Simulation summary

Q: What does PBE0@PBE give for a two-dimensional crystal of tungsten(IV) selenide (WSe2) (using the WS2 cell parameters)?
A: The IP is 5.55 eV.